Simulation summary

WBi3 (space group Pnma) was studied in r2SCAN+rVV10, where its density equals 11.47 g/cm³, its energy above competing phases equals 375 meV/atom, its cohesive energy equals 3.63 eV/atom and its states at Fermi level equals 0.40 per eV per atom.
Measurements on CoSO4 (Cmcm) find an ordered moment of 3.3 μB (CrVO4 type, for Co). Within r2SCAN+U, alpha-CoSO$_4$ is found to have a largest atomic moment of 2.62 μB, a magnetisation of 0.00 T and a lead of parallel spins over the best other order of -7 meV per magnetic atom.